First-principles data

## beta-trigermanium tetranitride, +3.6% strain applied along the [1-100] axis
MACE-MPA-0+D3(BJ) (machine-learned potential) results
strain energy: 8.564 meV/atom
uniaxial normal stress (compression negative): 6.522 GPa

## tetragonal PbSnO<sub>2</sub> (space group P4mm), +1% strain applied along the [110] axis
LDA results
strain energy: 0.787 meV/atom
uniaxial normal stress (compression negative): 1.408 GPa

## B2 MgTl, +1.5% (001) biaxial strain
r²SCAN results
remark: doubtful
strain energy: 2.255 meV/atom

## tetragonal RuCoSnAl (space group P4mm), +2% (001) biaxial strain
CHGNet 0.3.0 (machine-learned potential) results
strain energy: 3.839 meV/atom
mean in-plane stress (negative in compression): 2.038 GPa

## 2H delafossite copper(I) aluminate, +1.2% (0001) biaxial strain
PBEsol+D3 results
strain energy: 2.852 meV/atom
mean in-plane stress (negative in compression): 3.954 GPa

## orthorhombic ordered TiSi<sub>0.75</sub>Ge<sub>0.25</sub> (space group Pmmm), +1% (010) biaxial strain
PET-OMat-S (machine-learned potential) results
strain energy: 1.758 meV/atom
mean in-plane stress (negative in compression): 1.767 GPa

## VReIrPt (space group Pmm2), -4.5% biaxial strain in the (001) plane, other dimensions held
PET-MAD-S 1.6 (machine-learned potential) results
strain energy: 139.4 meV/atom
mean in-plane stress (negative in compression): -41.69 GPa

## BaSrTi2O6 (space group I4mm), -1% uniaxial strain along [100]
GGA-PBEsol results
strain energy: 1.153 meV/atom
uniaxial normal stress (compression negative): -2.832 GPa